{"formula": "NbTaSi₂P₂", "sg": "P4mm", "xc": "AM05", "volume [Å³ per atom]": 15}